| compound | system | theory | remark | r(P_attacked–O_leaving) [Å] | distance from the molecule-derived O to the attacked P site [Å] | d(O_molecule–H_transferred) [Å] | distance between the leaving O and the transferred H [Å] |
|---|---|---|---|---|---|---|---|
| phosphosilicate glass with one P to eight Si (modelled as Si32P4O74) | reaction P-O + CH3OH → P-OCH3 + H-O of one molecule with one P-O bond, at one 1.56 Å bond picked as typical, with the attacked P bonded to 4 O, and the leaving O to 1 P and 1 Si at an angle of 144° to the bond, in the product | r2SCAN+rVV10 | the glass is a bond-switching model | 3.12 | 1.56 | 3.84 | 0.99 |